{"formula": "MoSeTe", "sg": "P63mc, No. 186", "xc": "rev-vdW-DF2", "volume per atom [Å3/atom]": 22.8}
{"formula": "SrSnS2", "sg": "P21/m, No. 11", "xc": "DFT-PBEsol", "volume per atom [Å3/atom]": 25.6}
{"formula": "Y2PtGa2", "sg": "C2/m, No. 12", "xc": "r²SCAN+D3(BJ)", "volume per atom [Å3/atom]": 21.0}
{"formula": "Ca2Nb2SnGe", "sg": "Cmcm, No. 63", "xc": "DFT-PBEsol", "volume per atom [Å3/atom]": 22.7}
{"formula": "HfTi2Te6", "sg": "P-31c, No. 163", "xc": "rev-vdW-DF2", "volume per atom [Å3/atom]": 27.6}
{"formula": "HfTe4", "sg": "P4/mcc, No. 124", "xc": "optB88-vdW", "volume per atom [Å3/atom]": 32.9}
{"formula": "Zr2Ir6B", "sg": "Fm-3m", "xc": "DFT-r2SCAN", "volume per atom [Å3/atom]": 14.6}
{"formula": "Cs2GaH4Cl", "sg": "P4/mmm, No. 123", "xc": "PBEsol+D3", "volume per atom [Å3/atom]": 25.0}
{"formula": "BaPb7Si4O16", "sg": "Pm, No. 6", "xc": "MACE-MPA-0 (machine-learned potential)", "volume per atom [Å3/atom]": 16.5}
{"formula": "Mg3Y3AgZn2", "sg": "P-62m, No. 189", "xc": "DFT-PBEsol", "volume per atom [Å3/atom]": 22.3}
{"formula": "HfScZr6Sb4P4", "sg": "Cm, No. 8", "xc": "DFT-PBEsol", "volume per atom [Å3/atom]": 20.6}
{"formula": "Ag8Sn", "sg": "I4/mmm", "xc": "r²SCAN+SOC", "volume per atom [Å3/atom]": 17.9}